Simulation summary

| Compound | Space group | Theory | E_form [eV/atom] |
|---|---|---|---|
| tetragonal Ni2AsO5 | I41/amd, tetragonal | PBE+U | -1.36 |
| tetragonal MgCuAsBr | P4/mmm, tetragonal | PET-OMat-S (machine-learned potential) | -0.29 |